amorphous SiO2 with 4.1 OH/nm², reaction O-H* + MoO2Cl2 → O-MoO2Cl* + HCl at a full inhibitor layer of (dimethylamino)trimethylsilane (bound by SiMe3(NMe2) + H* → SiC3H9* + C2H7N; 2.8 per nm²), less one molecule per cell,, A = 1.45 nm², P = 10 Pa; transition-state theory on HSE06-D3(BJ)//r2SCAN+rVV10 (remark: not checked against measurements; one patch of a glass that a learned potential made; the slab has a lower form; with estimated vibrations); Arrhenius activation energy of the reaction from the adsorbed state (400 °C) 0.81 eV; log10 of the rate constant of the reaction from the adsorbed state in s⁻¹ (400 °C) 7.1; log10 of the reverse rate constant in s⁻¹ (400 °C) 9.2; Arrhenius activation energy of desorption of the gaseous product (400 °C) 0.29 eV; log10 of the rate constant of desorption of the gaseous product in s⁻¹ (400 °C) 12.8; log10 of the reaction probability per collision (400 °C) -5.8